Computed values

[r²SCAN+rVV10] Cs2U3Se8 (C2/m): volume = 37.9 Å³ per atom
[r²SCAN+rVV10] rhombohedral GdI (No. 166): mean Bader charge (Gd) = 0.68 e, mean Bader charge (I) = -0.68 e